Computed values

KCu2Se2 (space group I4/mmm) was studied in phonons alone in PBEsol, at 300 K, where its mean free path of electrons at 300 K equals 5.0 nm.

WCo2P3 (space group P-6m2) was studied in r²SCAN, where its volume equals 12.6 Å³ per atom.

Within r²SCAN, TaS2 (tantalum disulphide) (space group C2/m) is found to have a root-mean-square Fermi velocity of 3.81 10⁵ m/s and a mean plasma frequency within the layers in r2SCAN of 3.04 eV.

Within HSE06, rhombohedral K2Sn2O3 is found to have a computed band gap of 1.64 eV.

Ti2Ga (space group P63/mmc) was studied in r²SCAN, where its lowest plasma frequency of any direction equals 2.59 eV, its highest plasma frequency of any direction equals 4.33 eV, its root-mean-square Fermi velocity equals 2.57 10⁵ m/s, its resistivity times mean free path equals 12.5 10⁻¹⁶ Ω m², its resistivity times mean free path, along the best axis equals 7.6 10⁻¹⁶ Ω m² and its resistivity times mean free path, along the worst axis equals 18.7 10⁻¹⁶ Ω m².

Hg2HfCl6 (space group P312) was studied in HSE06, where its computed least direct gap equals 3.09 eV.

Ca2ScSbO6 (space group Fm-3m) was studied in r²SCAN+rVV10, where its density equals 4.53 g/cm³, its energy above competing phases equals 132 meV/atom and its cohesive energy equals 5.76 eV/atom.

Within r²SCAN, ThRhSi (space group P63/mmc) is found to have a volume of 20.7 Å³ per atom.